Computed values

monoclinic CaNi5Al7 [C2, #5] by optPBE-vdW → density of states within about 0.4 eV of the Fermi level 0.479 states/eV per atom
trigonal Rh5Co8Ni3 [P3m1, #156] by LDA (VWN) → density of states within about 0.4 eV of the Fermi level 1.243 states/eV per atom, spin polarisation near the Fermi level -23.48 %, largest spin moment on one atom 1.792 μB
monoclinic Ni5As2 [C2/c, #15], neutral V_Ni defect (11-fold site), 28 atoms per supercell by r2SCAN+rVV10 → density of states within about 0.4 eV of the Fermi level 0.624 states/eV per atom
Ag3SbTe4 [C2/m], neutral Te vacancy (next to 5 Ag and 1 Sb), 24-atom cell by AM05 → density of states within about 0.4 eV of the Fermi level 0.441 states/eV per atom
trigonal BaSrPt2Ga2 [P-3m1, #164] by DFT-HSE06 → density of states within about 0.4 eV of the Fermi level 0.539 states/eV per atom
tetragonal NiIn2Te4 [I-4, #82], I_Te defect, sublattice concentration 1/20 by DFT-r2SCAN → density of states within about 0.4 eV of the Fermi level 0.301 states/eV per atom, spin polarisation near the Fermi level -81.93 %, net spin moment of the cell 9 μB, largest spin moment on one atom 1.218 μB
ScFe2Pt9 [P4/mmm] by PBEsol+SOC (remark: not the ground state) → density of states within about 0.4 eV of the Fermi level 0.965 states/eV per atom, largest spin moment on one atom 3.257 μB, largest orbital moment on one atom, in size 0.069 μB
rhombohedral VNb2TaC4 [R-3m, #166], Ge_C defect (next to 3 Nb and 3 Ta), sublattice concentration 1/16 by DFT-PBEsol → density of states within about 0.4 eV of the Fermi level 0.412 states/eV per atom
orthorhombic Hf2Zn3In [Fmmm, #69] by DFT-r2SCAN → density of states within about 0.4 eV of the Fermi level 0.435 states/eV per atom
tetragonal TaNbB2 [P4/mmm, #123] by WC → density of states within about 0.4 eV of the Fermi level 0.215 states/eV per atom
PtAg3 [Pm-3m], Cd substituting for Ag, 1 in 24 by DFT-r2SCAN (remark: doubtful: the k-mesh, or the interpolation on it, may be too coarse) → density of states within about 0.4 eV of the Fermi level 0.257 states/eV per atom
Hf3AlN2 [P63/mmc], neutral Hf-on-Al antisite, 48-atom cell by r2SCAN+D3(BJ)-ATM → density of states within about 0.4 eV of the Fermi level 0.294 states/eV per atom